crystal; system; method; remark; result
freestanding (101)-oriented tetragonal Hf0.5Zr0.5O2 (P42/nmc) thin film with a thickness of 6 cation layers; indexed on a 3.6 × 3.6 × 5.2 Å cell, Hf and Zr in alternate planes, with 2 H2O taken up on each face, doped with 2 Gd for Hf and 1 O vacancy per 45 Å² cell, dopants in the middle layers; r²SCAN on r²SCAN+rVV10 geometries; not checked against measurements; solution energy (taking up bixbyite Gd2O3 and giving off monoclinic HfO2) -0.305 eV per Gd
M-phase (P21/c) HfO2 (-111) film with 6 layers of metal ions and vacuum on both sides; 2 H2O per face per 44 Å² cell, 2 Gd_Hf and 1 O vacancy, surface-layer dopants; r²SCAN+rVV10; not checked against measurements; solution energy (taking up bixbyite Gd2O3 and giving off monoclinic HfO2) -0.215 eV per Gd
a free-standing (111) film of 6 cation layers cut from polar orthorhombic (Pca21) ZrO2; polar axis c, with 1 × (OH⁻ added on the positive face and H⁺ added on the negative face), doped with 2 Gd for Zr and 1 O vacancy per 46 Å² cell, dopants in the middle layers; PBEsol on r²SCAN+rVV10 geometries; "not checked against measurements; the doped film is only metastable"; solution energy (taking up bixbyite Gd2O3 and giving off monoclinic ZrO2) 0.115 eV per Gd